Calculated properties

formula	symmetry	theory	result
C18H24O2	P-1	r2SCAN+rVV10	main component Vzz of the EFG tensor at O 16.8 ×10²¹ V/m²; ηQ(O) 0.65; O NQCC (absolute value) 10.4 MHz; highest O NQR frequency 2.91 MHz
CaScAu4	P4/mmm	r²SCAN	main component Vzz of the EFG tensor at Ca 0.27 ×10²¹ V/m²; ηQ(Ca) 0.00; Ca NQCC (absolute value) 0.266 MHz; highest Ca NQR frequency 0.057 MHz; main component Vzz of the EFG tensor at Sc -0.52 ×10²¹ V/m²; ηQ(Sc) 0.00
EuSn2Br6	R-3m	r2SCAN+rVV10	main component Vzz of the EFG tensor at Eu 3.67 ×10²¹ V/m²; ηQ(Eu) 0.00; Eu NQCC (absolute value) 80.2 MHz; highest Eu NQR frequency 24.1 MHz; main component Vzz of the EFG tensor at Sn 1.82 ×10²¹ V/m²; ηQ(Sn) 0.00
SrZnIn2	Cmcm	r²SCAN	main component Vzz of the EFG tensor at Sr 1.85 ×10²¹ V/m²; ηQ(Sr) 0.60; Sr NQCC (absolute value) 13.7 MHz; highest Sr NQR frequency 2.21 MHz; main component Vzz of the EFG tensor at Zn -1.19 ×10²¹ V/m²; ηQ(Zn) 0.58
LaIr4Ga	P6/mmm	r²SCAN	main component Vzz of the EFG tensor at Ga -11.1 ×10²¹ V/m²; ηQ(Ga) 0.00; Ga NQCC (absolute value) 46.0 MHz; highest Ga NQR frequency 23.0 MHz
YRhF7	P21/c	r²SCAN	main component Vzz of the EFG tensor at Y -6.01 ×10²¹ V/m²; ηQ(Y) 0.48; main component Vzz of the EFG tensor at Rh -24.5 ×10²¹ V/m²; ηQ(Rh) 0.05
RbUTaS6	P312	r2SCAN+rVV10	main component Vzz of the EFG tensor at Ta -11.2 ×10²¹ V/m²; ηQ(Ta) 0.00; Ta NQCC (absolute value) 858 MHz; highest Ta NQR frequency 184 MHz; main component Vzz of the EFG tensor at S 2.62 ×10²¹ V/m²; ηQ(S) 0.57
C24H46Cl2P2Pt	P-1	r2SCAN+rVV10	main component Vzz of the EFG tensor at P -5.56 ×10²¹ V/m²; ηQ(P) 0.23; main component Vzz of the EFG tensor at Cl 22.5 ×10²¹ V/m²; ηQ(Cl) 0.16; Cl NQCC (absolute value) 44.4 MHz; highest Cl NQR frequency 22.3 MHz
PdAu4In2	Cmmm	r²SCAN	main component Vzz of the EFG tensor at Pd -7.66 ×10²¹ V/m²; ηQ(Pd) 0.35; Pd NQCC (absolute value) 122 MHz; highest Pd NQR frequency 35.8 MHz; main component Vzz of the EFG tensor at In -5.22 ×10²¹ V/m²; ηQ(In) 0.61
Ca3MgAl3Ge2	P-62m	r²SCAN	main component Vzz of the EFG tensor at Ge -11.1 ×10²¹ V/m²; ηQ(Ge) 0.00; Ge NQCC (absolute value) 52.5 MHz; highest Ge NQR frequency 8.74 MHz
Ca2CuO2Cl	R-3m	r²SCAN	main component Vzz of the EFG tensor at Cl 1.81 ×10²¹ V/m²; ηQ(Cl) 0.00; Cl NQCC (absolute value) 3.58 MHz; highest Cl NQR frequency 1.79 MHz
Tl3LaY2S6	C2/m	r2SCAN+rVV10	main component Vzz of the EFG tensor at La 6.30 ×10²¹ V/m²; ηQ(La) 0.22; La NQCC (absolute value) 31.4 MHz; highest La NQR frequency 6.69 MHz; main component Vzz of the EFG tensor at Y 1.61 ×10²¹ V/m²; ηQ(Y) 0.19